{"compound": "Sc6NiRu2Ir3", "space_group": "C2/m, No. 12", "method": "MACE-MPA-0 (machine-learned potential)", "transverse speed of sound in a polycrystal [km/s]": 2.776, "elastic Debye temperature [K]": 362.6}
{"compound": "Ba2CuNiGe6", "space_group": "Amm2, No. 38", "system": "at 8 GPa", "method": "HISS+SOC", "density of states within about 0.2 eV of the Fermi level [states/eV per atom]": 0.240}
{"compound": "Sc6In2CN", "space_group": "Fm-3m, No. 225", "method": "r²SCAN", "density of states within about 0.4 eV of the Fermi level [states/eV per atom]": 0.340}
{"compound": "ordered CdSe0.25Te0.75", "space_group": "I-42m, No. 121", "method": "LDA", "formation energy [eV per atom]": -0.40}
{"compound": "Cs2Ge2O3", "space_group": "R-3m, No. 166", "method": "HSE", "formation energy [eV per atom]": -1.40}
{"compound": "ordered Ga0.75Al0.25P0.75Sb0.25", "space_group": "R3m, No. 160", "method": "HSE", "remark": "doubtful: it includes the strain energy of another functional's geometry", "formation energy [eV per atom]": -0.39}
{"compound": "Rb3Cr3Te5S", "space_group": "Cm, No. 8", "method": "HSE", "magnetic moment [μB per atom]": 0.75}
{"compound": "ZrMo2N3", "space_group": "P4/mmm, No. 123", "method": "r²SCAN+rVV10", "density of states within about 0.4 eV of the Fermi level [states/eV per atom]": 0.628}
{"compound": "Y3LuB4", "space_group": "Cm, No. 8", "system": "+0.8% biaxial strain in the (001) plane", "method": "GGA-PBEsol", "volume [Å³ per atom]": 17.5}
{"compound": "ordered Mg0.2Cd0.2Zn0.6S", "space_group": "R3m, No. 160", "system": "+2% biaxial strain in the (0001) plane, other dimensions held", "method": "GGA-PBEsol", "lowest optical phonon at the zone centre (negative if imaginary) [cm⁻¹]": 36.13, "mean electronic relative permittivity": 5.730, "long-wavelength refractive index (mean over directions)": 2.394, "birefringence (extraordinary less ordinary index)": -0.036}
{"compound": "ordered Sc0.5Al0.5N", "space_group": "P3m1, No. 156", "system": "-2.25% uniaxial strain along [11-20]", "method": "PET-MAD-S 1.6 (machine-learned potential)", "volume [Å³ per atom]": 12.3}
{"compound": "Se2F", "space_group": "C2/m, No. 12", "method": "rVV10", "bulk modulus [GPa]": 49}
{"compound": "Na4AuCl3", "space_group": "Pm-3m", "method": "GGA-PBEsol", "remark": "doubtful: two programs disagree under PBEsol; without LO-TO splitting", "highest zone-center phonon [cm⁻¹]": 199}
{"compound": "Pb3SnSe2Te2", "space_group": "R3m, No. 160", "method": "r²SCAN", "formation energy [eV per atom]": -0.52}
{"compound": "W3TiSe4Te4", "space_group": "Pmm2, No. 25", "method": "r²SCAN", "density of states within about 0.4 eV of the Fermi level [states/eV per atom]": 0.349}
{"compound": "V2Co3", "space_group": "I4/mmm", "system": "at 4 GPa", "method": "GGA-PBEsol", "density of states within about 0.2 eV of the Fermi level [states/eV per atom]": 0.955, "spin polarisation near the Fermi level [%]": -18.21, "largest spin moment on one atom [μB]": 1.120}